Q: What does PBE+D3(BJ) give for ZnCd3O4 (Pm-3m) (remark: doubtful: it includes the strain energy of another functional's geometry)?
A: The ΔH_f is -1.05 eV per atom.

Q: What does HSE03 give for N substituting for O in O'3-NaNiO2 (C2/m) (25% N)?
A: The net spin magnetic moment per cell is 1 μ_B and the maximum local spin moment is 0.899 μ_B.

Task: estimate the HSE06@PBE result for a (112̄0) slab of hexagonal yttrium oxide (P3̄m1) (7.3 Å thick film).
Answer: calculated energy band gap 4.20 eV
In experiments on bulk Y2O3 (Ia-3), the band gap is 5.6 eV (approximate value).

Task: estimate the GGA-PBEsol result for PbSnSTe (R3m).
Answer: calculated energy separation between the highest filled and lowest empty states 0.157 eV

Q: What does vdW-DF-C09 give for ordered In₀.₅Ga₀.₂₅Al₀.₂₅Sb₀.₂₅As₀.₇₅ (Cm)?
A: The ΔH_f is -0.22 eV per atom.

Q: What does PBE+D3(BJ) give for neutral antisite tellurium on the bismuth sublattice (Te_Bi) (site 1 of 3) in BiSbTe₂ (P3m1) (supercell of 36 atoms)?
A: The mean radial displacement of the defect's first coordination shell (positive outward) is -0.017 Å and the maximum host-atom displacement Δr_max is 0.070 Å.

Q: What does MACE-MPA-0+D3(BJ) (machine-learned potential) give for SnSiO4 (P21)?
A: The volume per atom is 14.8 A^3/atom.

Q: What does PBE0 give for ordered Mg₀.₅Zn₀.₂₅Cd₀.₂₅Cl₂ (P1̄)?
A: The calculated energy band gap is 6.33 eV.

Task: estimate the r²SCAN result for a substitutional tin impurity at the antimony site (Sn_Sb) (next to 2 Al and 2 Ga) in ordered Ga₀.₇₅Al₀.₂₅P₀.₅Sb₀.₅ (Cm) (substitution level 1/8).
Answer: lattice constant a 15.23 Å, unit cell dimension b 4.032 Å, c-axis lattice parameter 7.143 Å, ⟨d⟩ from the doped site to its 4 NNs 2.590 Å and volumetric strain based on volume per atom -0.190 %

Q: What does GGA-PBEsol give for the (11-20) surface of InGaSb2 (P3m1) (6.8 Å film)?
A: The EA is 4.25 eV.

Task: estimate the r²SCAN result for a substitutional sulfur impurity at the fluorine site (S_F) in fluorite calcium fluoride (substitution level 1/32).
Answer: net spin magnetic moment per cell 1 μ_B and maximum local spin moment 0.609 μ_B

Task: estimate the GGA-PBEsol result for a (112̄0) slab of ordered In₀.₆Ga₀.₄P₀.₆As₀.₄ (R3m) (8.2 Å thick film).
Answer: ionization potential 5.13 eV

Q: What does PW91 give for a (001) slab of TiN (titanium nitride) (16.8 Å thick film)?
A: The mean density of states in a window of roughly ±0.2 eV centred on E_F is 0.416 states/eV per atom.

Task: estimate the PET-OMAD-S (machine-learned potential) result for LaCa₄Sr₃ (Im3̄m).
Answer: ΔH_f 0.09 eV per atom

Task: estimate the PET-OMAD-S (machine-learned potential) result for a neutral silicon-site vacancy (V_Si) (site 3 of 3) in Si₆C₅Ge (P31m) (36-atom simulation cell, with respect to the elemental phases).
Answer: energy of formation 2.20 eV

Q: What does GGA-PBEsol give for a (010) slab of ordered Sn₀.₅Ge₀.₅Se₀.₅Te₀.₅ (Cm) (8.4 Å thick film)?
A: The surface energy σ is 0.28 J/m^2.

Task: estimate the PBE+D3 result for a (112̄0) slab of ordered Cd₀.₅Hg₀.₅S₀.₅Se₀.₅ (R3m) (8.5 Å thick film).
Answer: surface energy σ 0.43 J/m^2

Task: estimate the revPBE result for a (010) slab of ordered Hf₀.₅Ti₀.₅WO₄ (Cmmm) (10.3 Å thick film).
Answer: mean density of states in a window of roughly ±0.2 eV centred on E_F 0.534 states/eV per atom

Task: estimate the PET-OMat-S (machine-learned potential) result for Ni₄Lu₃YSb₄ (P4̄3m).
Answer: volume per atom 20.6 A^3/atom

Task: estimate the MACE-MPA-0 (machine-learned potential) result for a (100) slab of NbAs (niobium arsenide) (I4₁md) (3.4 Å thick film).
Answer: surface energy σ 1.64 J/m^2

Task: estimate the r²SCAN result for YLa₃N₄ (Pm3̄m) (remark: doubtful: the gap is so narrow that the bands may be crossed or inverted).
Answer: calculated energy band gap 0.13 eV

Q: What does GGA-PBE give for a (110) slab of cubic potassium antimonide (11.9 Å thick film)?
A: The calculated direct gap E_g,dir is 0.418 eV.
As measured, K3Sb (cubic, Fm-3m) has a band gap of 1.4 eV (p-type).

Q: What does GGA-PBEsol give for a neutral As vacancy (site 2 of 3) in Al2AsSb (P3m1) (48-atom cell, from the pure elements) (remark: doubtful)?
A: The energy of formation is 3.24 eV.

Task: estimate the SevenNet-0 (machine-learned potential) result for a (110) slab of PdCoFe₂ (P4/mmm) (3.9 Å thick film).
Answer: surface energy σ 1.43 J/m^2